Computed values

With MACE-MPA-0 (machine-learned potential), we obtain for Ni substituting for Fe (Ni_Fe) in FePt3 (space group P4/mmm, #123) (1 out of 8) a substitution energy of 0.52 eV. With r²SCAN+D3(BJ)-ATM, we obtain for La substituting for Sr in SrPt2In2 (space group P21/m) (25% La) a density of states within about 0.4 eV of the Fermi level of 0.460 states/eV per atom. Calculations on Ru substituting for In (Ru_In) in CuAu-type copper indium sulfide (1 out of 8) with r²SCAN-L (remark: doubtful: it includes the strain energy of another functional's geometry) yield a substitution energy of 2.18 eV. Calculations on a neutral As-on-In antisite (site 4 of 5) in In5AlAs6 (space group C2) (36-atom cell, from the pure elements) with DFT-PBEsol yield a defect formation energy of 1.59 eV. With r²SCAN+D3(BJ)-ATM, we obtain for NaLiCa2Tl2Sn2 (space group P-4m2) an energy of mixing from NaCaTlSn and LiCaTlSn in the F-43m structure of 0.534 meV/atom. Calculations on a neutral Co antisite on the Ru site (Co_Ru) in Ru4Ir4Co (space group I4/mmm, #139) (27-atom supercell, referenced to the pure elements) with DFT-r2SCAN yield a defect formation energy of 0.49 eV. Calculations on Ta2VCr (space group P4/mmm, #123) with optPBE-vdW yield a volume of 15.4 Å³/atom. Calculations on a rubidium-on-potassium substitution in KHS (space group R3m, #160) (1 out of 12) with DFT-r2SCAN yield a substitution energy of 0.05 eV. With PBEsol+D3(BJ), we obtain for a neutral missing Mg atom (V_Mg) in MgSb4Te7 (space group P-3m1, #164) (48-atom simulation cell) a theoretical gap between filled and empty levels of 0.000 eV. Calculations on the (001) surface of Sc3Au2Ga4 (space group C2/m) (7.3 Å film) with HSE12s yield a work function of 4.24 eV. With DFT-PBEsol, we obtain for CoPd2Ni5 (001) (space group Immm, #71) (22.5 Å thick film) a net moment of 0.70 μB/atom. Calculations on a neutral Tl antisite on the Na site (Tl_Na) (site 2 of 2) in Na2AgTlF6 (space group R3, #146) (30-atom supercell, referenced to the pure elements) with MACE-MPA-0 (machine-learned potential) yield a defect formation energy of 1.98 eV. With DFT-r2SCAN, we obtain for a neutral In vacancy (site 3 of 3) in CoIn6 (space group P4/mmm) (28-atom cell) a mean outward shift of the defect site's first shell of neighbours of -0.195 Å and a largest shift of a host atom of 1.437 Å. With DFT-r2SCAN, we obtain for a neutral Ni antisite on the Pd site (Ni_Pd) in SrPdNiSb2 (space group P4/nmm, #129) (30-atom supercell, referenced to the pure elements) a defect formation energy of 0.53 eV. Calculations on a (11-20) film of Y2PtTe (~10 Å thick, indexed on the ordered crystal's axes) with DFT-r2SCAN yield a work function of 3.37 eV. With r²SCAN+D3(BJ), we obtain for a neutral missing Hf atom (V_Hf) (site 1 of 5) in HfSeTe (space group P1, #1) (30-atom simulation cell) a density of states within about 0.4 eV of the Fermi level of 0.277 states/eV per atom. Calculations on the neutral F interstitial (F_i) in InGa3Se4Te2 (space group Cm, #8) (30-atom simulation cell) with DFT-HSE06 yield a theoretical widest gap near the Fermi level of 1.425 eV and a theoretical gap between filled and empty levels of 0.000 eV. With MACE-MPA-0 (machine-learned potential), we obtain for Ir substituting for Sn (Ir_Sn) in Ca2SnO4 (calcium orthostannate) (space group Pbam, #55) (1 out of 4) a substitution energy of 3.29 eV. With DFT (LDA), we obtain for Cu2InAlTe4 (space group I-42m) a hole mass (harmonic mean over directions) of 0.126 m_e. Calculations on a (10-11) film of AlB2 (aluminum diboride) (~10 Å thick, outermost Al replaced by Ti) with DFT-r2SCAN yield a work function of 4.21 eV. With PET-OMat-S (machine-learned potential), we obtain for Ta3NbB4 (space group Pm-3m, #221) a volume of 12.2 Å³/atom. With DFT-HSE06, we obtain for MgHgTe2 (space group P-4m2, #115) a theoretical widest gap near the Fermi level of 1.416 eV and a theoretical gap between filled and empty levels of 1.416 eV. Calculations on BeAg2SnS4 (space group I-4) with DFT-PBEsol yield a hole mass (harmonic mean over directions) of 0.472 m_e. With PET-OMat-S (machine-learned potential), we obtain for a neutral native Ga interstitial (Ga_i) in HfCo2Ga (space group P63/mmc, #194) (32-atom supercell, referenced to the pure elements) a defect formation energy of -0.45 eV.